compound	space group	case	functional	result	measured
trigonal ordered W0.5Mo0.5STe	#156	-	rev-vdW-DF2	lattice constant a 3.348 Å; lattice constant c 13.28 Å	-
tetragonal Na2BaNBr	#123	-	PBEsol	lattice constant a 4.785 Å; lattice constant c 5.388 Å	-
Sn2STe	R-3m	Cu substituting for Sn, 1 in 14	PBEsol	lattice constant a 4.233 Å; lattice constant c 20.48 Å; mean distance from the doped site to its 6 nearest neighbours 2.736 Å; change in volume per atom -1.843 %	-
Pd2In2Bi	P3m1	-	r2SCAN	lattice constant a 4.593 Å; lattice constant c 11.96 Å	-
B2 MgSc	#221	-	r2SCAN	lattice constant a 3.598 Å; density 2.469 g/cm³; mean distance to the nearest neighbour 3.116 Å; shortest distance between two atoms 3.116 Å	a = 3.597 Å (CsCl type, 298 K)
rhombohedral GeSb2Te4	#160	-	rev-vdW-DF2	lattice constant a 4.276 Å; lattice constant c 41.32 Å; density 6.292 g/cm³; mean distance to the nearest neighbour 2.985 Å; mean spacing of the layers 13.77 Å	GeSb2Te4 (stable, layered, R-3m): density 6.467 g/cm³ (calculated from lattice parameters)
orthorhombic ordered W0.75Mo0.25S2	#25	P_S (site 2 of 4), x_P = 6.25%	r2SCAN+D3(BJ)	lattice constant a 3.183 Å; lattice constant b 12.18 Å; lattice constant c 5.510 Å; mean distance from the doped site to its 3 nearest neighbours 2.407 Å; change in volume per atom -0.744 %	-
trigonal ordered GaTe0.5Se0.25S0.25	#156	-	PBE+D3(BJ)	lattice constant a 3.899 Å; lattice constant c 16.08 Å	-
hexagonal MoSeTe	#186	Sb_Se, biaxial ε∥ = +1% on (0001), doping level 1/8	PBE+D3(BJ)	lattice constant a 3.420 Å; lattice constant c 12.96 Å; mean distance from the doped site to its 3 nearest neighbours 2.715 Å; change in volume per atom -1.096 %	-
hexagonal TaW2Mo2N5	#187	C_N (next to 6 W), x_C = 20%	PBE	lattice constant a 2.902 Å; lattice constant c 14.30 Å; mean distance from the doped site to its 6 nearest neighbours 2.193 Å; change in volume per atom 0.241 %	-
tetragonal ordered Ta2Se0.5S0.5	#99	Br_S, 1 in every 4 substituted	PBEsol	lattice constant a 3.315 Å; lattice constant c 10.89 Å; mean distance from the doped site to its 5 nearest neighbours 3.108 Å; change in volume per atom 14.27 %	-
orthorhombic ordered In0.5Ga0.5As0.5Sb0.5	#25	Cd_In, doped with 25% cadmium and biaxially strained by -1.5% in the (001) plane (tetragonal {001})	PBEsol	lattice constant a 4.226 Å; lattice constant b 4.260 Å; lattice constant c 6.254 Å; mean distance from the doped site to its 4 nearest neighbours 2.677 Å; change in volume per atom 0.596 %	-